DFT results

We ran r²SCAN on RhMo$_5$V$_6$ in Immm and found that its phonon-limited resistivity along the most conductive direction at 300 K is 9.66 μΩ cm.
We ran r²SCAN on In3SnO6 in R-3 and found that its phonon-limited resistivity along the most conductive direction at 300 K is 16.75 μΩ cm.
We ran r²SCAN on Ca4Ga3Si in Pmm2 and found that its phonon-limited resistivity along the most conductive direction at 300 K is 28.95 μΩ cm.
When CaCu4P2 in P42/mnm is calculated with GGA-PBEsol, the phonon-limited resistivity along the most conductive direction at 300 K is 10.69 μΩ cm, the ratio of the resistivity along the least conductive direction to that along the most conductive is 2.33, the resistivity due to phonon scattering at 77 K, calculated with Ziman's formula is 2.15 μΩ cm, the temperature coefficient of the phonon-limited resistivity at 300 K is 0.384 % per K, the Drude relaxation time at 300 K is 27.9 fs and the ħω_p (PBEsol) is 3.19 eV.
When SrMgIn3 in I-4m2 is calculated with GGA-PBEsol, the phonon-limited resistivity along the most conductive direction at 300 K is 17.32 μΩ cm, the ratio of the resistivity along the least conductive direction to that along the most conductive is 2.01, the resistivity due to phonon scattering at 77 K, calculated with Ziman's formula is 4.46 μΩ cm, the temperature coefficient of the phonon-limited resistivity at 300 K is 0.344 % per K, the Drude relaxation time at 300 K is 13.0 fs and the ħω_p (PBEsol) is 4.25 eV.
When La$_4$GeSe$_3$ in I4/mmm is calculated with r²SCAN, the phonon-limited resistivity along the most conductive direction at 300 K is 23.88 μΩ cm.
We ran r²SCAN on MAX-phase InZr$_2$N and found that its phonon-limited resistivity along the most conductive direction at 300 K is 29.59 μΩ cm.
When Y$_5$P$_4$Se in Immm is calculated with r²SCAN, the phonon-limited resistivity along the most conductive direction at 300 K is 14.55 μΩ cm.
We ran r²SCAN on TiP-type ZrAs in P6$_3$/mmc and found that its phonon-limited resistivity along the most conductive direction at 300 K is 32.29 μΩ cm.
When V$_2$SiC in P6$_3$/mmc is calculated with GGA-PBEsol, the phonon-limited resistivity along the most conductive direction at 300 K is 20.32 μΩ cm, the ratio of the resistivity along the least conductive direction to that along the most conductive is 1.56, the resistivity due to phonon scattering at 77 K, calculated with Ziman's formula is 1.73 μΩ cm, the temperature coefficient of the phonon-limited resistivity at 300 K is 0.456 % per K, the Drude relaxation time at 300 K is 13.9 fs and the ħω_p (PBEsol) is 3.91 eV.
We ran GGA-PBEsol on GaCdLa in C2/m and found that its phonon-limited resistivity along the most conductive direction at 300 K is 50.85 μΩ cm, its ratio of the resistivity along the least conductive direction to that along the most conductive is 1.69, its resistivity due to phonon scattering at 77 K, calculated with Ziman's formula is 13.55 μΩ cm, its temperature coefficient of the phonon-limited resistivity at 300 K is 0.344 % per K, its Drude relaxation time at 300 K is 10.3 fs and its ħω_p (PBEsol) is 2.70 eV.
We ran r²SCAN on Ga$_3$NiZr$_2$ in Cm and found that its phonon-limited resistivity along the most conductive direction at 300 K is 30.22 μΩ cm.
When GaNb$_3$C$_2$ in P6$_3$/mmc is calculated with GGA-PBEsol, the phonon-limited resistivity along the most conductive direction at 300 K is 39.42 μΩ cm, the ratio of the resistivity along the least conductive direction to that along the most conductive is 1.96, the resistivity due to phonon scattering at 77 K, calculated with Ziman's formula is 4.28 μΩ cm, the temperature coefficient of the phonon-limited resistivity at 300 K is 0.460 % per K, the Drude relaxation time at 300 K is 13.2 fs and the ħω_p (PBEsol) is 2.81 eV.
We ran GGA-PBEsol on Li3Cd in I4/mmm and found that its phonon-limited resistivity along the most conductive direction at 300 K is 11.20 μΩ cm, its ratio of the resistivity along the least conductive direction to that along the most conductive is 1.05, its resistivity due to phonon scattering at 77 K, calculated with Ziman's formula is 1.79 μΩ cm, its temperature coefficient of the phonon-limited resistivity at 300 K is 0.372 % per K, its Drude relaxation time at 300 K is 9.5 fs and its ħω_p (PBEsol) is 6.71 eV.
When Bi$_4$Sb$_3$Te in Pm is calculated with GGA-PBEsol, the phonon-limited resistivity along the most conductive direction at 300 K is 21.07 μΩ cm, the ratio of the resistivity along the least conductive direction to that along the most conductive is 1.92, the resistivity due to phonon scattering at 77 K, calculated with Ziman's formula is 6.26 μΩ cm, the temperature coefficient of the phonon-limited resistivity at 300 K is 0.339 % per K, the Drude relaxation time at 300 K is 4.5 fs and the ħω_p (PBEsol) is 6.28 eV.
When Ni$_3$Y$_2$Si$_5$ in Ibam is calculated with r²SCAN, the phonon-limited resistivity along the most conductive direction at 300 K is 19.24 μΩ cm.
When Nb$_5$Se$_4$ in I4/m is calculated with GGA-PBEsol, the phonon-limited resistivity along the most conductive direction at 300 K is 65.59 μΩ cm, the ratio of the resistivity along the least conductive direction to that along the most conductive is 1.36, the resistivity due to phonon scattering at 77 K, calculated with Ziman's formula is 13.22 μΩ cm, the temperature coefficient of the phonon-limited resistivity at 300 K is 0.360 % per K, the Drude relaxation time at 300 K is 7.1 fs and the ħω_p (PBEsol) is 2.93 eV.
When Sc$_4$GeS$_2$ in Cmcm is calculated with GGA-PBEsol, the phonon-limited resistivity along the most conductive direction at 300 K is 74.61 μΩ cm, the ratio of the resistivity along the least conductive direction to that along the most conductive is 1.70, the resistivity due to phonon scattering at 77 K, calculated with Ziman's formula is 16.94 μΩ cm, the temperature coefficient of the phonon-limited resistivity at 300 K is 0.366 % per K, the Drude relaxation time at 300 K is 8.8 fs and the ħω_p (PBEsol) is 2.34 eV.
We ran GGA-PBEsol on GaZn$_5$Rh$_6$ in Cmmm and found that its phonon-limited resistivity along the most conductive direction at 300 K is 4.07 μΩ cm, its ratio of the resistivity along the least conductive direction to that along the most conductive is 1.05, its resistivity due to phonon scattering at 77 K, calculated with Ziman's formula is 0.71 μΩ cm, its temperature coefficient of the phonon-limited resistivity at 300 K is 0.357 % per K, its Drude relaxation time at 300 K is 26.9 fs and its ħω_p (PBEsol) is 6.57 eV.
When TiRh2 in Pnma is calculated with r²SCAN, the phonon-limited resistivity along the most conductive direction at 300 K is 62.26 μΩ cm.
We ran GGA-PBEsol on Nb$_2$Se$_2$S in P2$_1$/m and found that its phonon-limited resistivity along the most conductive direction at 300 K is 148.15 μΩ cm, its ratio of the resistivity along the least conductive direction to that along the most conductive is 6.52, its resistivity due to phonon scattering at 77 K, calculated with Ziman's formula is 47.91 μΩ cm, its temperature coefficient of the phonon-limited resistivity at 300 K is 0.350 % per K, its Drude relaxation time at 300 K is 4.7 fs and its ħω_p (PBEsol) is 2.08 eV.
When AlTi4N3 in P63/mmc is calculated with r²SCAN, the phonon-limited resistivity along the most conductive direction at 300 K is 43.95 μΩ cm.
We ran r²SCAN on ErNi2P2 in I4/mmm and found that its phonon-limited resistivity along the most conductive direction at 300 K is 13.41 μΩ cm.
When Ta$_3$SiC in Cmcm is calculated with GGA-PBEsol, the phonon-limited resistivity along the most conductive direction at 300 K is 22.07 μΩ cm, the ratio of the resistivity along the least conductive direction to that along the most conductive is 2.49, the resistivity due to phonon scattering at 77 K, calculated with Ziman's formula is 5.15 μΩ cm, the temperature coefficient of the phonon-limited resistivity at 300 K is 0.391 % per K, the Drude relaxation time at 300 K is 9.4 fs and the ħω_p (PBEsol) is 3.86 eV.